Calculated properties

Ga4Al3BN4As4 [P3m1], Se substituting for As (next to 3 Al and 1 Ga), 1 in 8; LDA; substitution energy -0.79 eV
trigonal Sn3S5Se [P3m1], P replacing Se (P_Se), 1 out of 4; PET-OMAD-S+D3(BJ) (machine-learned potential); substitution energy 1.79 eV
rhombohedral TaScC2 [R-3m], O replacing C (O_C), 1 out of 14; MACE-MPA-0 (machine-learned potential); substitution energy -3.76 eV
rhombohedral Nb2Ta2C3 [R3m], Mn replacing Nb (Mn_Nb) (3-fold site), 1 out of 8; PBEsol; substitution energy 1.25 eV
rhombohedral Sn3HfS8 [R-3m], Bi replacing Sn (Bi_Sn), 1 out of 6; PBE; substitution energy 0.95 eV
trigonal PtSeTe [P3m1], Br replacing Se (Br_Se), 1 out of 9; PET-OMat-S (machine-learned potential) (remark: doubtful: it includes the strain energy of another functional's geometry); substitution energy 0.26 eV
tetragonal Ti2SrBaO6 [P4mm], Pb replacing Sr (Pb_Sr), 1 out of 4; PBE; substitution energy 4.25 eV
rhombohedral TiBaO3, Ta replacing Ti (Ta_Ti), 1 out of 7; PBEsol (remark: doubtful: it includes the strain energy of another functional's geometry); substitution energy 0.38 eV
fcc Cu, substitutional Al (Al_Cu), 1 out of 27; PET-OMat-S (machine-learned potential); substitution energy -0.75 eV
trigonal MoW3S2Se6 [P3m1], As replacing S (As_S) (next to 3 Mo), 1 out of 6; MACE-MPA-0 (machine-learned potential) (remark: doubtful: it includes the strain energy of another functional's geometry); substitution energy 1.55 eV
NaSn5 [P-421m], Cd substituting for Na, 1 in 4; PBEsol; substitution energy 1.07 eV
rhombohedral Ga4P3As [R3m], Ge replacing P (Ge_P) (site 1 of 3), 1 out of 12; MACE-MPA-0 (machine-learned potential); substitution energy 1.07 eV
rhombohedral Al5GaN6 [R3], Si replacing Al (Si_Al) (site 3 of 3), 1 out of 20; SevenNet-l3i5 (machine-learned potential); substitution energy 0.90 eV
Sr2ZrTiO6 [I4/m], Ca substituting for Sr, 1 in 6; PBEsol; substitution energy 0.27 eV
monoclinic In5PAs4 [Cm], Te replacing As (Te_As) (site 1 of 4), 1 out of 12; MACE-MPA-0 (machine-learned potential); substitution energy 0.22 eV
trigonal TaTiZrN3 [P3m1], W replacing Ta (W_Ta), 1 out of 4; MACE-MPA-0 (machine-learned potential); substitution energy 1.53 eV
trigonal ZnCdSSe [P3m1], Al replacing Zn (Al_Zn) (site 3 of 3), 1 out of 9; PBE (remark: doubtful: it includes the strain energy of another functional's geometry); substitution energy 0.46 eV
tetragonal Mg4SeTe3 [P-4m2], P replacing Se (P_Se), 1 out of 4; PBEsol; substitution energy 2.70 eV
InGa2N3 [Cmc21], Al substituting for In, 1 in 4; PET-OMat-S (machine-learned potential); substitution energy -2.81 eV
trigonal Al2ScIn3N6 [P31m], Sn replacing In (Sn_In), 1 out of 9; AM05 (remark: doubtful: it includes the strain energy of another functional's geometry); substitution energy 0.76 eV
tetragonal Al2SbAs [P-4m2], Se replacing As (Se_As), 1 out of 8; PBEsol (remark: doubtful); substitution energy 0.35 eV
BC8 C, substitutional Al (Al_C), 1 out of 32; PBEsol; substitution energy 5.18 eV
monoclinic SnTaS2Se2 [Pm], Cl replacing S (Cl_S) (next to 2 Sn and 1 Ta), 1 out of 8; MACE-MPA-0 (machine-learned potential) (remark: doubtful: it includes the strain energy of another functional's geometry); substitution energy -0.70 eV
rock-salt ZrN, F replacing N (F_N), 1 out of 16; SevenNet-l3i5 (machine-learned potential); substitution energy -0.39 eV